Simulation summary

r2SCAN meta-GGA gives nickel replacing copper in rhombohedral Sr<sub>2</sub>CuO<sub>2</sub>At [R-3m] (1 of 4 replaced) a total magnetization of the cell of 1 μB and a maximum atom-resolved spin moment of 0.840 μB.

GAM gives neutral titanium on the iron site in tetragonal Ti<sub>2</sub>Fe<sub>2</sub>Rh<sub>2</sub>GaAl [P-4m2] (32-atom simulation cell) (remark: doubtful: the moment doesn't fit the electron count, so bands are partly filled on this k-mesh) a total magnetization of the cell of 2.222 μB and a maximum atom-resolved spin moment of 0.862 μB.

r2SCAN meta-GGA gives a neutral vacancy on the rubidium sublattice (8-fold site) in orthorhombic Rb<sub>2</sub>AsP<sub>2</sub> [Fmmm] (50-atom simulation cell) (remark: doubtful: the moment doesn't fit the electron count, so bands are partly filled on this k-mesh) a total magnetization of the cell of 0.513 μB and a maximum atom-resolved spin moment of 0.018 μB.

r2SCAN+rVV10 predicts that niobium replacing arsenic (3-fold site) in monoclinic As<sub>2</sub>Se<sub>3</sub> (arsenic triselenide) [C2/m] (1 of 12 replaced) (remark: doubtful) has a total magnetization of the cell of 0.500 μB and a maximum atom-resolved spin moment of 0.475 μB.